DFT results

1. wurtzite gallium nitride in P63mc, N_Ga defect, charge -1, spin 1/2, about Cs symmetry, nucleus: Ga with 4 N at 1.85 to 1.97 Å, 3.65 Å from the atom with the most spin, mean of 2 alike: DFT-HSE06 (remark: the isotropic part lacks core polarization) isotropic ⁶⁹Ga hyperfine coupling a -9.29 MHz, axial ⁶⁹Ga hyperfine coupling b (A∥ = a + 2b) -0.36 MHz